Crystal, Space group, Case, Method, Calculated minimum direct band gap [eV], experiment
2H-SnS2, P-3m1, "sheet, 4 layers", PBEsol+D3(BJ), 1.608, "bulk SnS2 (CdI2 type (C6), P-3m1): smallest direct gap 2.88 eV (direct transition, optical absorption)"